r2SCAN+U run on ZnCoFe4O8 [F-43m] finished: heat of formation = -1.65 eV atom⁻¹